According to r2SCAN, Hf$_2$S$_3$ (space group C2/m, #12) has a formation energy of -1.78 eV/atom.
According to PBEsol, TaNiGe (space group P4/nmm, #129) has a formation energy of -0.44 eV/atom.
According to r2SCAN, Zr$_4$Ti$_2$TaBi (space group Amm2, #38) has a formation energy of -0.01 eV/atom.
According to HSE06, Zn$_4$SiGe$_3$As$_8$ (space group C2, #5) (remark: doubtful: it includes the strain energy of another functional's geometry) has a formation energy of -0.20 eV/atom.
At the LDA level, CaLaAl4 (space group F-43m) shows a formation energy of -0.43 eV/atom.
According to PBEsol, VCu$_8$ (space group I4/mmm, #139) (remark: not the ground state) has a formation energy of 0.12 eV/atom.
According to HSE06, InBAs$_2$ (space group P3m1, #156) (remark: doubtful: it includes the strain energy of another functional's geometry) has a formation energy of 0.18 eV/atom.
According to TPSS, SrBiSeS (space group R3m, #160) (remark: doubtful: it includes the strain energy of another functional's geometry) has a formation energy of -1.07 eV/atom.